DFT results

We ran r²SCAN on P-doped GaSb (F-43m, 5.5×10²⁰ cm⁻³, 3.12% of Sb sites substituted) (ordered neutral dopants, r2SCAN+rVV10 lattice parameters of the pristine host, spin-orbit coupling neglected) (remark: not checked against measurements) and found that its theoretical band gap of the undoped host is 0.506 eV. When a Mg atom (bonded to 6 C, and to N of the surface) of intact adsorbed MgCp2 on clean TiN(100) surface (adsorption density 0.86 nm⁻²) is calculated with r²SCAN ΔSCF on r²SCAN+rVV10 geometries (remark: not checked against measurements; partly dissociated, with a bond stretched by over 18%), the core-level Mg 2p3/2 binding-energy shift (relative to Mg bonded to 10 C in gaseous MgCp2, after adding the adsorbate-free surface's work function) is -2.33 eV, the initial-state part of the Mg 2p3/2 shift (relative to Mg bonded to 10 C in gaseous MgCp2, after adding the adsorbate-free surface's work function) is 0.01 eV and the final-state (screening) part of the Mg 2p3/2 shift (relative to Mg bonded to 10 C in gaseous MgCp2, after adding the adsorbate-free surface's work function) is -2.34 eV. When the etch step SF6(g) → F (on 3 Co) + SF5 (on 2 Co), where the SF5 is held only through its F, with no bond from its S to the surface (SF6 breaking its S-F bond) on clean Co(0001) surface (in-plane supercell area: 0.84 nm2) is calculated with transition-state theory on rev-vdW-DF2//r²SCAN+rVV10 (remark: not checked against measurements; a lower path may exist), the log10 of the rate of crossing the barrier in s⁻¹ (from the gas at 1 Torr, per free site, 25 °C) is 4.6, the log10 of the rate of crossing the barrier in s⁻¹ (from the gas at 1 Torr, per free site, 250 °C) is 4.3 and the log10 of the rate of crossing the barrier in s⁻¹ (from the gas at 1 Torr, per free site, 600 °C) is 4.4. When cobalt at an interstitial site (Co_i) in hexagonal La2O3 (P-3m1) is calculated with r²SCAN with HSE06 band edges (remark: a lower state may be missing; less sure for a partly filled d or f shell; r2SCAN misplaces the host's 4f levels; a charge may not be stable; the host's gap may be too narrow), the transition level above valence band (-1/-2) is 4.93 eV, the transition level below conduction band (-1/-2) is 0.36 eV, the transition level above valence band (-2/-3) is 5.00 eV and the transition level below conduction band (-2/-3) is 0.28 eV. When NH3 adsorbed on Ir(111) precovered with 1.2 (Cp) per nm² (1.61 nm² cell) is calculated with rev-vdW-DF2, the net Bader charge on the adsorbate is 0.19 e, the work function change on adsorption is -0.46 eV and the highest harmonic wavenumber of the adsorbate is 3425 cm-1. We ran r²SCAN on an O atom (bonded to 1 In and 2 Ga; 3.18 Å from the defect) at an O vacancy with one H 2.4 Å away (charge -1; as H on metal; the missing O was bonded to 3 Ga; the metals nearest to the vacant site are Ga at 1.4 Å, Zn at 2.0 Å, Ga at 2.3 Å, Zn at 3.0 Å and Ga at 3.2 Å) in amorphous 1:2:1 indium-gallium-zinc oxide (remark: not checked against measurements; a learned potential made the glass; metals trap two of the electrons, and in HSE06 such forms are almost never as stable as charge +1; without the cell's charged background, about 0.2 eV higher per unit of positive charge; with the core hole its sign may differ) and found that its initial-state O 1s binding-energy shift (relative to its element's mean in the defect-free film) is -0.54 eV and its initial-state O 1s binding-energy shift (relative to the same atom without the defect) is -0.29 eV. When interstitial H near the interface of pseudomorphic Ge on Si(001) (5.8 Å into the Ge from interface 1, bonded to 2 Ge at charge +1, bonded to 1 Ge at charge -1) is calculated with HISS (remark: one site in one model; a charge may be bound only by the small cell; the same calculation in HSE06 missed its lab check), the effective correlation energy U (charge 0) is -0.46 eV. We ran r²SCAN on silver on the barium site (Ag_Ba) in rhombohedral BaTiO3 (R3m) and found that its distance from the Ag atom to its nearest neighbour, O (charge +1) is 2.03 Å, its displacement of the Ag atom from the lattice site (charge +1) is 1.29 Å, its distance from the Ag atom to its nearest neighbour, O (charge 0) is 2.12 Å and its displacement of the Ag atom from the lattice site (charge 0) is 0.57 Å. We ran TASK on a Ga dangling bond (backed by three N) with added SH near the interface of Al2SiO5 on GaN(0001) (interface 1 (Al2SiO5 on Ga-polar GaN(0001)), 0.8 Å into the GaN) (remark: one site in one model; a lower structure may be missing; the passivant also bonds to other atoms; a nearby site is lower; a lower state of another sort isn't counted; includes a wider rearrangement of the stack; its depth differs with its charge; the same calculation in HSE06 missed its lab check) and found that its transition level above valence band of GaN (+2/0) is 1.02 eV. When an ordered monolayer of the carboxylic acid C12H24O2 (R-COOH → RCOO* + H*, R = undecyl, H* on a surface anion) on pristine (110) surface of rutile SnO2 (4.66 molecules/nm², 2 per cell) is calculated with rev-vdW-DF2 (remark: this kind of calculation missed its lab check; sensitive to the slab's thickness; not every molecule is bonded to the surface; protons moved, so the layer isn't quite the equation's product), the monolayer thickness (from the uncoated surface's top atom to the molecules', not counting H) is 14.2 Å. We ran optB88-vdW//rev-vdW-DF2 on Al(iPr-amd)(CH3)2 adsorbed on Cu(111) (iPr-amd: N,N'-diisopropylacetamidinate) (remark: the same calculation in rev-vdW-DF2 missed its lab check on binding energies) and found that its harmonic free energy of adsorption at 10 Pa (200 °C) is 0.22 eV. We ran HSE on the carbon-lanthanum pair (C_O–La_Hf) in m-HfO2 (charge 0, spin 1/2, on the O site with 4 Hf at a mean 2.20 Å, about C1 symmetry, nucleus: Hf with 6 O at 2.00 to 2.35 Å and 1 C at 2.13 Å, 2.13 Å from the atom with the most spin) (remark: the isotropic part lacks core polarization) and found that its principal ¹⁷⁷Hf hyperfine value (smallest in size) is -13.2 MHz, its principal ¹⁷⁷Hf hyperfine value (middle in size) is -16.1 MHz and its principal ¹⁷⁷Hf hyperfine value (largest in size) is -16.6 MHz. We ran rev-vdW-DF2 on an ordered monolayer of the thiol C12H26S (R-SH → RS* + H*, R = dodecyl, H* on a surface anion) on pristine RuO2(110) (3.4 molecules/nm², 2 per cell) (remark: this kind of calculation missed its lab check; r2SCAN+rVV10's magnetism here may be an artefact; such changes were mostly too negative; without spin, though the layer may be magnetic) and found that its change in work function on coating is -0.89 eV. We ran ωB97X-D3(BJ) on the transition state for gas-phase oxidative addition of CH3OH to Co(CH2CHCH2)(CO)2 to give CoH(CH2CHCH2)(CH3O)(CO)2 (on the singlet potential energy surface) and found that its O-H distance (breaking bond) is 1.58 Å, its O-H Mayer bond order (breaking bond) is 0.22, its Co-O distance (forming bond) is 1.98 Å, its Co-O Mayer bond order (forming bond) is 0.60, its Co-H distance (forming bond) is 1.45 Å and its Co-H Mayer bond order (forming bond) is 0.63. We ran rev-vdW-DF2 on the surface reaction CH2NC_ads → CHNC_ads + H_ads on RuAl(110), Al/Ru termination (remark: this method missed its lab check; the barrier may be far too high, as the path may not begin at the reactant's lowest pose) and found that its activation barrier from the adsorbed reactant is 0.51 eV. We ran optB86b-vdW on a bilayer of GaSe-type Ga2SSe (S-Ga-Ga-Se from the bottom) on GaSe in AbbA AccA stacking (sites lettered from the bottom, anions in capitals, strained to a common lattice) (remark: not checked against measurements; sensitive to the choice of valence shells) and found that its energy relative to AbbA BaaB stacking is 67.79 meV per unit cell and its interlayer spacing between the facing atomic planes is 3.795 Å. When a Zn atom (bonded to 4 O at 1.86 to 2.35 Å) in amorphous gallium-zinc oxide (5:1 Ga:Zn) (pristine structure from quench run 7) is calculated with HSE06 on r²SCAN geometries (remark: such values missed their lab check; a learned potential made the glass), the quadrupole coupling C_Q of ⁶⁷Zn is 45.3 MHz. We ran DD-RSH-CAM on a Br atom occupying an As lattice site in ordered AlSb$_{0.5}$As$_{0.5}$ (P$\bar{4}$m2) (alloy with ordered site occupancies) and found that its distance from the Br atom to its nearest neighbour, Al (charge +2) is 2.77 Å and its displacement of the Br atom from the lattice site (charge +2) is 0.02 Å. We ran r²SCAN+rVV10 on the reaction ZrCp(NMe2)3 → Zr(C5H5)(NMe2)2* + NMe2* (dissociative adsorption) on pristine wurtzite ZnO(10-10) (1.34 nm² simulation cell) (remark: this method missed its lab check on barriers; a higher saddle may lie on the way; a lower path may exist; crowded by its periodic images; the saddle covers only a later part of the step) and found that its activation barrier (from the adsorbed state) is 0.71 eV and its transition-state energy (relative to the separated reactants) is -2.44 eV. We ran HSE06 on r²SCAN+rVV10 geometries on wurtzite AlN co-doped with Mg (8.33% of cation sites) and Si (8.33% of cation sites) ((0001) film, +2% biaxial strain, one Al40Mg4Si4N48 SQS, lowest-barrier unconstrained switching path found, 48 f.u.) (remark: not checked against measurements) and found that its switching barrier is 73.6 meV per formula unit. We ran optB86b-vdW on r²SCAN geometries on Ca impurity in NiAl (Pm-3m) (rich limits from the elemental reference phases or the onset of spontaneous vacancy formation, neglecting secondary compound phases) (remark: the same calculation in r2SCAN missed its lab check; may not be converged with the cell's size; this route is in doubt) and found that its equilibrium activation energy of diffusion by Ni vacancies, from its most stable site (Ni-rich) is 6.05 eV and its equilibrium activation energy of diffusion by Ni vacancies, from its most stable site (Al-rich) is 2.86 eV. When a Zn atom (bonded to 5 O; to 4 O without the defect; 3.89 Å from the defect) at an O vacancy holding two H (charge 0; as two H on metals; the missing O was bonded to 1 Ga and 3 Zn; nearest metals Ga at 1.6 Å, Zn at 2.1 Å, Zn at 2.2 Å, Zn at 2.7 Å and Zn at 3.4 Å) in amorphous 1:3:6 indium-gallium-zinc oxide is calculated with r²SCAN (remark: not checked against measurements; a learned potential made the glass; with the core hole its sign may differ), the initial-state Zn 1s binding-energy shift (relative to its element's mean in the defect-free film) is -0.02 eV and the initial-state Zn 1s binding-energy shift (relative to the same atom without the defect) is 0.06 eV. We ran PBEsol ΔSCF on HSE06 geometries on an O atom (bonded to 1 Si at 1.60 Å and 1 Ga at 1.84 Å with an angle of 124°; 3.5 Å from the defect's centre; 0.7 Å into the amorphous SiO2 from the interface) at an N vacancy with added 2 H (charge 0; spin moment 1 μB; 0.3 Å into the amorphous SiO2 from the interface) in a stack of SiO2 on GaN(1-100) (remark: atoms' shifts narrowly missed their lab check; one small model of the interface; atoms move off their sites; a lower structure may be missing) and found that its initial-state part of the O 1s shift (relative to the mean line inside the amorphous SiO2 without the defect) is -0.17 eV and its final-state (screening) part of the O 1s shift (relative to the mean line inside the amorphous SiO2 without the defect) is -1.13 eV. When the beryllium-magnesium pair (Be_Si–Mg_Si) in 4H-SiC (4H polytype, charge -1, spin 1/2, on the hexagonal site of Si and the hexagonal site of Si, about C1 symmetry, nucleus: Si with 4 C at 1.84 to 1.91 Å, 1.87 Å from the atom with the most spin) is calculated with DD-PBE0 on HSE06 geometries (remark: may be spin-contaminated), the net spin on the atom (in its Voronoi cell) is 0.007 electrons. We ran PBEsol on r²SCAN geometries on Cd migration by the vacancy mechanism in TiAl3 (I4/mmm) (on Al's site, paired with a vacancy of Al, rich limits set by the pure elements or spontaneous vacancies, ignoring other compounds) (remark: the same calculation in r2SCAN missed its lab check; an upper bound; diffusion in real samples may be far faster) and found that its activation energy of diffusion with equilibrium vacancies (Ti-rich) is 2.68 eV and its activation energy of diffusion with equilibrium vacancies (Al-rich) is 3.22 eV. When a single interstitial Sr atom in a-Ta2O5 (Fermi level at the middle of the band gap) is calculated with PBEsol on r²SCAN geometries (remark: not checked against measurements; a learned potential made the glass), the most stable charge state is 2 e. When an In atom (bonded to 6 O; to 5 O without the defect; 2.04 Å from the defect) at an O vacancy with one H 4.3 Å away (charge +1; as H on metal; the missing O was bonded to 1 In and 2 Ga; the metals nearest to the vacant site are Ga at 1.9 Å, In at 2.0 Å, Ga at 2.3 Å, In at 2.9 Å and Ga at 3.5 Å) in amorphous indium-gallium oxide (1:2 In:Ga) is calculated with r²SCAN (remark: not checked against measurements; a learned potential made the glass; without the cell's charged background, about 0.2 eV higher per unit of positive charge; with the core hole its sign may differ), the initial-state In 1s binding-energy shift (relative to its element's mean in the defect-free film) is 0.08 eV and the initial-state In 1s binding-energy shift (relative to the same atom without the defect) is 0.09 eV. We ran r²SCAN on a Zn atom (bonded to 4 O; 3.79 Å from the defect) at interstitial H (charge -1; as H on metal; nearest metals Zn at 1.7 Å, Ga at 1.7 Å, Ga at 3.2 Å, Ga at 3.3 Å and Ga at 3.4 Å) in amorphous gallium-zinc oxide (2:1 Ga:Zn) (remark: such values missed their lab check; a learned potential made the glass; usually not the lowest form at this charge; includes a lasting rearrangement of the glass) and found that its quadrupole coupling C_Q of ⁶⁷Zn is -17.0 MHz and its field-gradient asymmetry η is 0.26. We ran PBE0-D3(BJ)/SMD//B3LYP-D4 on the aqueous cleavage of the Si-C bond of Si(OH)2F-CH2SiH3 (a cluster model of SiC or SiCO) by water (helped by ethylenediamine) (3 further explicit waters, etchant at 1 mol/L, associative path) (remark: this method missed its lab check; the change with temperature is unreliable) and found that its log10 of the Eyring rate per bond in s⁻¹ (80 °C, 1 mol/L of etchant) is -5.4. We ran DD-RSH-CAM on an iodine substitutional (I_Ge) in Ge (remark: a charge may not be stable; this method missed its lab check) and found that its lowest stable charge is -1 e. When a Ga atom (bonded to 4 O at 1.80 to 1.88 Å) (the lower in coupling of 2 such) in amorphous indium-gallium oxide (1:5 In:Ga) (pristine structure from quench run 3) is calculated with HSE06 on r²SCAN geometries (remark: such values missed their lab check; a learned potential made the glass), the quadrupole coupling C_Q of ⁷¹Ga is -13.8 MHz. When platinum at an interstitial site (Pt_i) in 2H-MoSe2 (P63/mmc) is calculated with DD-RSH-CAM (remark: a lower state may be missing; a further charge may be stable; this method missed its lab check), the only stable charge is 0.00 e.